Calculated properties

| crystal | space group | system | theory | theoretical Eg [eV] | experiment |
|---|---|---|---|---|---|
| Mn5Ni | P-62m | (10-10) surface, 3.7 Å film | DFT-r2SCAN | 0.00 | - |
| ScCu2Ga3 | P6/mmm | - | DFT-PBEsol | 0.00 | - |
| Nb2ZnAl3 (10-10) surface | P63/mmc | 13.3 Å thin film | optB88-vdW | 0.00 | - |
| ScPdCuSn | F-43m | - | DFT-r2SCAN | 0.00 | - |
| MgZrIrAl (110) surface | F-43m | 6.8 Å thin film | vdW-DF3-opt1 | 0.00 | - |
| TiZr8 | P6/mmm | - | DFT-r2SCAN | 0.00 | - |
| In6HgTe4 (110) surface | P-1 | 8.1 Å thin film | HSE12 | 0.96 | - |
| Cs4CrS4 | I-42m | - | DFT-HSE06 | 2.34 | - |
| Ti2RuB2 (100) surface | P4/mbm | 5.8 Å thin film | HISS | 0.00 | - |
| V6Mo2Mn (010) surface | C2/m | 4.3 Å thin film | DFT-PBEsol | 0.00 | - |
| NbCu2 (110) surface | I4/mmm | 9.6 Å thin film | HSE12s | 0.00 | - |
| IrCu3 | R-3m | - | vdW-DF3-opt2 | 0.00 | - |
| CdHg2Se2Te (110) surface | Cmc21 | 19.8 Å thin film | DFT-HSE06 | 1.02 | - |
| Sc2CoSiGe | C2/m | (010) surface, 3.9 Å film | GAM | 0.00 | - |
| Sc2Al3Si2 | C2/m | - | DFT-HSE06 | 0.00 | - |
| Zr3Au | P4/mmm | - | HISS+SOC | 0.00 | Zr3Au (Pm-3n): band gap 0 eV (a metal, no gap) |